Calculated properties

With hybrid DFT (HSE06), we obtain for a neutral N monovacancy in Ti$_{6}$CN$_{2}$O$_{3}$ (space group P-1) (36-atom host supercell, chemical potentials taken from the elemental phases) (remark: doubtful: it includes the strain energy of another functional's geometry) an energy of formation of 3.92 eV. With DFT-PBEsol, we obtain for Ga4AlP3As2 (space group Cm) a calculated width of the largest electronic gap close to E$_{F}$ of 1.342 eV and a calculated energy gap between occupied and unoccupied states of 1.342 eV. With DFT (r2SCAN), we obtain for RbLiRhF$_{6}$ (space group P312) an atomic volume of 16.2 A^3/atom. Calculations on CaLaCuTe$_{3}$ (space group P2$_{1}$/m) with MACE-MPA-0 (machine-learned potential) yield an atomic volume of 32.0 A^3/atom. With rev-vdW-DF2, we obtain for Ga substituting for In (6-fold site) in LaPdIn$_{4}$ (space group P2$_{1}$/m) (1 out of 16) an electronic DOS in a window of about ±0.4 eV centered on the Fermi energy of 0.378 states/eV per atom. With optPBE-vdW, we obtain for a neutral In vacancy (site 3 of 3) in CsIn5S8 (space group C2/m) (42-atom cell) a calculated width of the largest electronic gap close to E$_{F}$ of 0.898 eV and a calculated energy gap between occupied and unoccupied states of 0.000 eV. Calculations on IrPdCuGa (space group F-43m) with DFT-PBEsol yield a heat of formation of -0.32 eV/atom. With DFT-PBEsol, we obtain for the AcTlSe$_{2}$(10-10) surface (space group R-3m) (13.0 Å thick film) an ionization energy of 4.62 eV. Calculations on PtPdSi (space group Amm2) with DFT (r2SCAN) yield an a of 3.558 Å, a lattice parameter b of 11.19 Å, a c-axis length of 6.482 Å, a ρ of 12.72 g/cm3, a mean NN distance of 2.445 Å and a shortest interatomic distance of 2.391 Å. Calculations on PtCu$_{4}$ (space group I4/mmm) with BEEF-vdW yield an electronic DOS in a window of about ±0.2 eV centered on the Fermi energy of 0.317 states/eV per atom. Calculations on Br substituting for O (site 2 of 4) in silica (space group Cc) (1 out of 24) with AM05 yield a total spin magnetic moment of the cell of 1.001 Bohr magnetons and a highest spin magnetic moment among all atomic sites of 0.257 Bohr magnetons. With SG4, we obtain for the (110) surface of TaIrGe (space group F-43m) (8.4 Å film) a work function φ of 4.33 eV.